am-InGaZnO₄, O atom (bonded to 1 In, 2 Ga and 1 Zn at 1.90 to 2.25 Å), non-defective cell, melt-quench realization 3
functional: HSE06 on r²SCAN geometries
remark: such values missed their lab check; a learned potential made the glass
¹⁷O C_Q: 3.46 MHz